Calculated properties

compound  space group  case  functional  remark  result
monoclinic zirconia  P21/c, #14  complex formed by the oxygen self-interstitial and chlorine replacing oxygen, charge -2, spin 1/2, on the O site with 3 Zr at a mean 2.09 Å, about C1 symmetry, nucleus: O with 3 Zr at 2.10 to 2.19 Å and 1 O at 2.37 Å, part of the defect, 3.4 Å from the atom with the most spin  PBEsol on HSE06 geometries  -  Fermi contact hyperfine coupling a_iso of ¹⁷O -2.80 MHz; anisotropic part b of the ¹⁷O hyperfine interaction (A∥ = a_iso + 2b) -0.76 MHz; ¹⁷O quadrupole coupling constant -1.58 MHz; spin density integrated over the atom's Voronoi cell 0.008 electrons
baddeleyite-type hafnium oxide  -  complex formed by zirconium replacing hafnium and lanthanum replacing hafnium, charge +2, spin 3/2, about C1 symmetry, nucleus: O with 2 Hf at 2.05 to 2.11 Å, 1 O at 2.10 Å and 1 La at 2.34 Å, 6.03 Å from the atom with the most spin  r2SCAN on HSE06 geometries  in a test radical the isotropic part was over 25% off the all-electron value  Fermi contact hyperfine coupling a_iso of ¹⁷O -26.0 MHz; anisotropic part b of the ¹⁷O hyperfine interaction (A∥ = a_iso + 2b) -25.6 MHz
α-alumina  -  platinum interstitial, charge -1, spin 1/2, about C1 symmetry, nucleus: O with 3 Al at 1.81 to 1.94 Å and 1 Pt at 2.23 Å, 2.23 Å from the atom with the most spin  r2SCAN on HSE06 geometries  this charge is never the stable one; in a test radical the isotropic part was over 25% off the all-electron value  Fermi contact hyperfine coupling a_iso of ¹⁷O -105 MHz; anisotropic part b of the ¹⁷O hyperfine interaction (A∥ = a_iso + 2b) -24.1 MHz
rock-salt magnesium oxide  -  complex formed by a magnesium vacancy and aluminum replacing magnesium, charge +1, spin 1, about C2v symmetry, nucleus: O with 6 Mg at 2.08 to 2.16 Å, 2.93 Å from the atom with the most spin, mean of 4 alike  HSE06 hybrid DFT  -  Fermi contact hyperfine coupling a_iso of ¹⁷O -1.18 MHz; anisotropic part b of the ¹⁷O hyperfine interaction (A∥ = a_iso + 2b) -2.66 MHz; ¹⁷O quadrupole coupling constant -0.72 MHz; quadrupolar asymmetry parameter ηQ 0.50; spin density integrated over the atom's Voronoi cell 0.029 electrons; l = 0 projected spin population in the atom's PAW sphere 0.001 electrons
wurtzite zinc oxide  -  rhodium replacing zinc, charge +2, spin 1/2, about Cs symmetry, nucleus: O with 4 Zn at 1.94 to 1.98 Å, 4.95 Å from the atom with the most spin, mean of 2 alike  PBEsol on HSE06 geometries  -  Fermi contact hyperfine coupling a_iso of ¹⁷O -3.91 MHz; anisotropic part b of the ¹⁷O hyperfine interaction (A∥ = a_iso + 2b) -1.91 MHz; ¹⁷O quadrupole coupling constant -0.46 MHz; spin density integrated over the atom's Voronoi cell 0.011 electrons
monoclinic gallium oxide  -  beryllium replacing gallium, charge 0, spin 1/2, on the Ga site with 4 O at a mean 1.84 Å, about Cs symmetry, nucleus: O with 1 Be at 1.60 Å and 2 Ga at 1.83 to 1.94 Å, 2.69 Å from the atom with the most spin, mean of 2 alike  HSE06 hybrid DFT  -  Fermi contact hyperfine coupling a_iso of ¹⁷O -2.96 MHz; anisotropic part b of the ¹⁷O hyperfine interaction (A∥ = a_iso + 2b) -3.99 MHz; ¹⁷O quadrupole coupling constant 5.60 MHz; quadrupolar asymmetry parameter ηQ 0.42; spin density integrated over the atom's Voronoi cell 0.021 electrons; l = 0 projected spin population in the atom's PAW sphere 0.001 electrons
alpha-quartz silica  -  complex formed by the fluorine interstitial and sulfur replacing oxygen, charge 0, spin 1/2, about C1 symmetry, nucleus: O with 2 Si at 1.61 Å, 3.26 Å from the atom with the most spin  DD-PBE0 on HSE06 geometries  -  Fermi contact hyperfine coupling a_iso of ¹⁷O -3.44 MHz; anisotropic part b of the ¹⁷O hyperfine interaction (A∥ = a_iso + 2b) -1.00 MHz; ¹⁷O quadrupole coupling constant -5.59 MHz; spin density integrated over the atom's Voronoi cell 0.008 electrons
zircon-type hafnium silicate  -  complex formed by a hafnium vacancy and fluorine replacing oxygen, charge 0, spin 1/2, about C1 symmetry, nucleus: O with 1 Si at 1.61 Å and 2 Hf at 2.13 to 2.27 Å, 2.73 Å from the atom with the most spin  r2SCAN on HSE06 geometries  this charge is never the stable one; in a test radical the isotropic part was over 25% off the all-electron value  Fermi contact hyperfine coupling a_iso of ¹⁷O -3.08 MHz; anisotropic part b of the ¹⁷O hyperfine interaction (A∥ = a_iso + 2b) -6.25 MHz
bixbyite indium oxide  Ia-3, #206  complex formed by zinc replacing indium and magnesium replacing indium, charge -1, spin 1/2, on the In site with 6 O at a mean 2.18 Å and the In site with 6 O at a mean 2.19 Å, about C1 symmetry, nucleus: O with 4 In at 2.15 to 2.25 Å, 2.71 Å from the atom with the most spin  PBEsol on HSE06 geometries  this charge is never the stable one  Fermi contact hyperfine coupling a_iso of ¹⁷O -4.36 MHz; anisotropic part b of the ¹⁷O hyperfine interaction (A∥ = a_iso + 2b) -15.0 MHz; ¹⁷O quadrupole coupling constant -0.99 MHz; spin density integrated over the atom's Voronoi cell 0.091 electrons